Crystal; Space group; Functional; Result
CdI2-type VCl2; P-3m1; r2SCAN+U+rVV10; "largest atom-resolved magnetic moment 2.47 μ_B; μ0M 0.00 T; energetic preference for ferromagnetism over the lowest-lying alternative ordering -33 meV per magnetic atom"
RhAl5; I4/mcm; PBE; "ρ_calc 3.94 g cm⁻³; energy above the convex hull of competing phases 21 meV atom⁻¹; cohesive energy per atom 4.25 eV per atom; DOS at the Fermi level 0.37 per eV per atom"
OsOF3; Cc; r2SCAN+rVV10; theoretical direct band gap 1.13 eV
Cs2CoCl6; Fm-3m; r2SCAN+U+rVV10; atomic volume 28.0 Å³/atom